Calculated properties

Formula  Symmetry  Case  Functional  Enthalpy of formation [eV per atom]  measured
tetragonal Al2Ni3Si5  I4/mmm, tetragonal  no spin  r2SCAN  -0.26  -
K2NaNbO2(O2)2  P21  -  r2SCAN  -1.84  -
orthorhombic Al3FeMg2S8  Imm2, orthorhombic  -  r2SCAN  -1.21  -
rhombohedral PtFe2CaO6  R3, rhombohedral  -  r2SCAN  -1.66  -
monoclinic Mn2Te3O8  C2/c, monoclinic  -  r2SCAN+U  -1.51  -
orthorhombic InBa2NaS4  Ama2, orthorhombic  -  r2SCAN+rVV10  -1.73  -
monoclinic Be13Ni4Hf2  C2/m, monoclinic  -  r2SCAN  -0.34  -
cubic BaPo (barium polonide)  F-43m, cubic  -  HSEsol  -1.48  -
triclinic NbS4  P-1, triclinic  -  HSEsol  -0.77  -
rhombohedral GdHBr  R3m, rhombohedral  -  r2SCAN+rVV10  -1.15  -
La2Zn2I  P63/mmc  -  PBE  -0.69  -
tetragonal CoYSi3  I4mm, tetragonal  -  PBEsol  -0.77  -
monoclinic SnCs2S2  C2/m, monoclinic  -  r2SCAN  -1.09  -
CrRuAs  P-62m  -  PBE  -0.11  -
rhombohedral ordered ReAs0.25P0.75  R3, rhombohedral  -  r2SCAN  -0.18  -
CuGa2PN4  I-4  -  r2SCANh  -0.46  -
orthorhombic NiFeKAs2  Pmma, orthorhombic  -  r2SCAN  -0.42  -
ReNF  P21/c  -  r2SCAN  -0.96  -
monoclinic CaSi2CN2  Cc, monoclinic  -  r2SCAN  -0.83  -
K2PtTe2  Immm  -  PBE  -0.81  -
triclinic WOCl3 (tungsten oxytrichloride)  P-1, triclinic  -  r2SCAN+rVV10  -1.48  WOCl3 (phase not stated): formation enthalpy -694.1 kJ/mol (single crystal)
orthorhombic Hf2HgCaO6  Pmn2_1, orthorhombic  -  r2SCANh  -3.02  -
trigonal Mg4Sb2O9  P-3c1, trigonal  -  r2SCAN  -2.38  -
PbTeO3  P41  -  PBE  -1.10  -